Computed values

* Nb2MnSe6 in C2/m, #12: rVV10 (remark: not the ground state) density of states within about 0.2 eV of the Fermi energy 0.347 states/eV per atom, spin polarisation near the Fermi level -26.87 %, largest single-site spin moment (m_max) 3.032 Bohr magnetons
* HfLu2SrO6 in R-3, #148: TASK calculated smallest direct gap 6.385 eV
* Ni2Cu4Pd in P-1, #2: PET-OMat-S (machine-learned potential) V/N 12 Å3/atom
* C4F6 in R-3m, #166, +2% biaxial strain in the (0001) plane: SevenNet-l3i5+D3(BJ) (machine-learned potential) (remark: without LO-TO splitting) highest optical phonon frequency at Γ 2074 1/cm
* InFe6Sb in P4/mmm, #123, +3.6% biaxial strain in the (001) plane: HSE12 (remark: doubtful) ΔE vs. the undeformed cell 8.460 meV atom⁻¹, direction-averaged in-plane stress σip (positive for tension) 2.310 GPa
* NbAlCa2O6 in Fm-3m, #225: r2SCANh calculated smallest direct gap 4.349 eV
* RuNiLaBaO6 in I-4, #82: HSE06 (remark: doubtful: the run may have ended in a false, metastable or unconverged electronic or spin state) calculated energy gap 1.4 eV
* PtNiGe2 in P21/m, #11: r²SCAN mass per unit volume 11.35 g/cm3, mean nearest-neighbor separation 2.455 Å, cell parameter a 4.943 Å, b-axis lattice constant 3.451 Å, c-axis lattice parameter 6.846 Å, β (conventional cell) 90.31 °